compound & space group & system & theory & result \\
\hline
GaAl3N3P & Amm2 & - & vdW-DF3-opt2 & formation energy -0.92 eV/atom \\
MoN$_2$Zn & P6$_3$mc, hexagonal & +2% (10-10) biaxial strain & PBEsol+DMFT & largest lasting moment of a d shell in the paramagnet 0.035 μB; largest instantaneous moment of a d shell 1.661 μB \\